With hybrid DFT (HSE06), we obtain for SrZrN2 in I-42d (P = 6 GPa) a mean electron effective mass of 0.62 electron masses.

Calculations on CsMgIrCl6 in P312 with DFT-PBEsol yield an elastic constant C33 of 26.87 GPa, an elastic constant C44 of 6.63 GPa, a Poisson's ratio (Hill average) of 0.311, a longitudinal speed of sound in a polycrystal of 2.975 km/s, a transverse speed of sound in a polycrystal of 1.557 km/s and an elastic Debye temperature of 168.0 K.

With SevenNet-l3i5 (machine-learned potential), we obtain for IrCu4Ag in P3m1 (+3% uniaxial strain along [11-20]) a volume of 13.6 Å³ per atom.

With GW (G0W0 from HSE06), we obtain for LaSeO in Cmce a calculated band gap of 1.99 eV.

Calculations on V2OH2F2 in C2/c (strained +2.4% in shear between [010] and [001]) with DFT-PBEsol (remark: doubtful) yield a mean electron effective mass of 2.10 electron masses.

With rVV10, we obtain for C7H5P in Pc (remark: doubtful) a hole mass (harmonic mean over directions) of 2.526 m_e.

Calculations on Al4CN2Se in I-42m with mBEEF (remark: doubtful) yield a hole mass (harmonic mean over directions) of 0.697 m_e.

Calculations on PdS2Br6 in P-1 (P = 4 GPa) with r2SCAN+rVV10 yield a volume of 24.2 Å³ per atom.

Calculations on CsAgO2 in Cmcm with DFT-PBEsol yield a volume of 23.6 Å³ per atom.

With DFT-PBEsol, we obtain for W2PdPtNi2 in P4mm a volume of 13.5 Å³ per atom.

With DFT-PBEsol, we obtain for α-WO3 in P4/ncc (-1.5% uniaxial strain parallel to [001]) (remark: doubtful: the cell's symmetry or starting geometry may have kept it from a lower structure) a calculated band gap of 0.55 eV. As measured, unstrained WO3 (P21/c) has a band gap of 2.76 eV.

Calculations on InAl5PSb5 in P3m1 with vdW-DF2 yield a formation energy of -0.33 eV per atom.